Simulation summary

Q: What does optB88-vdW give for a neutral iridium-site vacancy (V_Ir) in IrRh2Al3 in P4/mmm, tetragonal (24-site supercell, all Δμ = 0 relative to the elemental phases) (remark: doubtful: it includes the strain energy of another functional's geometry)?
A: The defect formation energy is 1.6 eV.

Q: What does HSE06 hybrid DFT give for the (100) surface of IrRhNi2 in I-4m2 (3.6 Å film)?
A: The density of states within about 0.2 eV of the Fermi level is 0.815 states/eV per atom.